At the LAK on r²SCAN geometries level, an O atom (bonded to 1 In, 2 Ga and 1 Zn at 1.87 to 2.49 Å) in a-InGaZnO4 (defect-free, melt-quenched sample 3) (remark: such values missed their lab check; a learned potential made the glass; the sign means little, as η is near 1) shows a nuclear quadrupole coupling constant C_Q of ¹⁷O of 2.93 MHz.

According to LAK on r²SCAN geometries, an O atom (of a hydroxyl; neighbours Zn at 2.17 Å (which has 5 O), In at 2.28 Å (6 O), In at 2.30 Å (6 O); H at 0.972 Å; 0.97 Å from the defect) at interstitial H (charge -1; as a hydroxyl; nearest metals In at 2.3 Å, In at 2.7 Å, Zn at 2.8 Å, In at 2.8 Å and Zn at 3.0 Å) in non-crystalline In-Zn oxide of metal composition In:Zn = 1:1 (remark: such values missed their lab check; a learned potential made the glass; it may ionize in a larger cell; metals trap two of the electrons, and in HSE06 such forms are almost never as stable as charge +1; includes a lasting rearrangement of the glass) has a nuclear quadrupole coupling constant C_Q of ¹⁷O of -6.79 MHz and an EFG asymmetry parameter η of 0.43.

At the HSE06 on r²SCAN geometries level, an O atom (bonded to 4 In at 2.16 to 2.23 Å) in amorphous oxide with a metal composition of In:Ga:Zn = 3:1:2 (defect-free, melt-quenched sample 6) (remark: such values missed their lab check; a learned potential made the glass) shows a nuclear quadrupole coupling constant C_Q of ¹⁷O of 3.01 MHz.

According to HSE06 on r²SCAN geometries, an O atom (bonded to 2 Ga and 1 Zn; 3.35 Å from the defect) at an O vacancy (charge 0; the missing O was bonded to 2 In, 1 Ga and 1 Zn; nearest metals Ga at 1.6 Å, In at 1.8 Å, Zn at 2.3 Å, In at 2.7 Å and In at 3.5 Å) in amorphous In-Ga-Zn oxide (In:Ga:Zn = 5:1:6) (remark: such values missed their lab check; a learned potential made the glass) has a nuclear quadrupole coupling constant C_Q of ¹⁷O of 5.03 MHz.

At the LAK on r²SCAN geometries level, an O atom (bonded to 1 In, 1 Ga and 1 Zn at 1.86 to 2.05 Å) in amorphous oxide with a metal composition of In:Ga:Zn = 2:1:1 (defect-free, melt-quenched sample 3) (remark: such values missed their lab check; a learned potential made the glass) shows a nuclear quadrupole coupling constant C_Q of ¹⁷O of 5.43 MHz.

According to HSE06 on r²SCAN geometries, an O atom (bonded to 3 In; 2.37 Å from the defect) at interstitial H (charge +1; as a hydroxyl; nearest metals In at 2.6 Å, In at 2.7 Å, Zn at 2.9 Å, In at 3.2 Å and In at 3.3 Å) in amorphous oxide with a metal composition of In:Ga:Zn = 4:2:3 (remark: such values missed their lab check; a learned potential made the glass) has a nuclear quadrupole coupling constant C_Q of ¹⁷O of 3.35 MHz.

At the LAK on r²SCAN geometries level, an O atom (bonded to 2 Ga and 1 Zn; 2.84 Å from the defect) at an O vacancy (charge 0; the missing O was bonded to 1 In, 2 Ga and 1 Zn; nearest metals In at 1.4 Å, Ga at 1.8 Å, Zn at 2.5 Å, Ga at 2.5 Å and Ga at 3.5 Å) in amorphous oxide with a metal composition of In:Ga:Zn = 1:2:1 (remark: such values missed their lab check; a learned potential made the glass) shows a nuclear quadrupole coupling constant C_Q of ¹⁷O of 4.96 MHz.

At the HSE06 on r²SCAN geometries level, an O atom (bonded to 2 In and 1 Ga; 3.39 Å from the defect) at interstitial H (charge +1; as a hydroxyl; nearest metals Ga at 2.5 Å, Zn at 2.6 Å, In at 2.7 Å, In at 2.9 Å and In at 3.1 Å) in amorphous oxide with a metal composition of In:Ga:Zn = 3:1:1 (remark: such values missed their lab check; a learned potential made the glass) shows a nuclear quadrupole coupling constant C_Q of ¹⁷O of 4.79 MHz.